{"compound": "vaesite (NiS2)", "method": "DFT (PBEsol)", "a [angstrom]": 5.521, "density [g cm⁻³]": 4.848, "mean NN distance [angstrom]": 2.164, "separation of the closest pair of atoms [angstrom]": 2.085, "measured": "a = 5.687 Å, density = 4.435 g/cm³ (300 K)"}
{"compound": "Ru7Rh3", "space_group": "P3m1", "system": "Rh-site Fe (Fe_{Rh}) (site 2 of 3), doped with 11.1% iron", "method": "DFT (PBEsol)", "a [angstrom]": 2.687, "c lattice constant [angstrom]": 21.28, "average distance from the dopant site to its 12 nearest neighbors [angstrom]": 2.656, "volume change per atom [%]": -0.575}
{"compound": "CaGaN", "space_group": "P4/nmm", "system": "Ca-site Zr (Zr_{Ca}), substitution level 1/8", "method": "DFT (PBE)", "a [angstrom]": 3.565, "c lattice constant [angstrom]": 7.429, "average distance from the dopant site to its 5 nearest neighbors [angstrom]": 2.272, "volume change per atom [%]": -3.013}
{"compound": "TaWS4", "system": "nanosheet", "method": "DFT (PBE)", "a [angstrom]": 3.274, "lattice parameter b [angstrom]": 5.683, "mean NN distance [angstrom]": 2.436, "thickness t measured between outermost atomic centres [angstrom]": 3.137, "average nearest-neighbor distance around Ta (CN = 6) [angstrom]": 2.466}